HSE03 run on Hf3Zr2MnGaSb2 (Amm2), spin polarization neglected finished: volume = 20.9 Å³/atom